DFT results

crystal  space group  case  theory  remark  result
Ta₂Nb₄C₃  P3̄m1  -  PBE  -  atomic volume 14.1 A^3/atom
Ti₂N₂O  Cmc2₁  shear strain of +3.6% between the [100] and [001] directions  GW (G0W0@PBE)  -  computed bandgap 3.41 eV
half-Heusler TaFeSb  F4̄3m  -  r²SCAN  -  lowest optical-branch frequency at the BZ center (negative for an imaginary mode) 181.9 cm^-1
GeSn5N8  Pm  -  MACE-MPA-0 (machine-learned potential)  -  lowest optical-branch frequency at the BZ center (negative for an imaginary mode) -49.72 cm^-1
BeZnSe₂  P3m1  shear strain of +4.5% between the [11̄00] and [0001] directions  PBEsol  -  avg. NN distance rNN 2.279 Å; shortest center-to-vertex distance in the Zn coordination polyhedron 2.389 Å; largest Zn–ligand distance in the first coordination shell 2.428 Å
Ga₃PAsSb  P3m1  -  r2SCAN+rVV10  -  electronic density of states near the Fermi level (within about 0.2 eV) 0.014 states/eV per atom
NiPtGeSi  Pmn21  -  r²SCAN  -  atomic volume 14.3 A^3/atom
SnGeSSe  P3m1  -  SevenNet-l3i5 (machine-learned potential)  without LO-TO splitting  top zone-centre optical mode 250 cm^-1
AlI3  -  sheet  r2SCAN+D3(BJ)  -  E_vac − E_CBM 3.60 eV
ordered Ta₁.₅Nb₀.₅O₅  Amm2  -  HSE06  -  computed bandgap 4.21 eV
Cs₃CeF₆  Fm3̄m  -  HSEsol  -  magnetic moment per atom 0.10 Bohr magnetons per atom
tetragonal BaO2  I4/mmm  +2% uniaxial strain along [100]  PBEsol  -  strain-induced change in total energy 1.803 meV per atom; uniaxial stress (tension positive) 1.964 GPa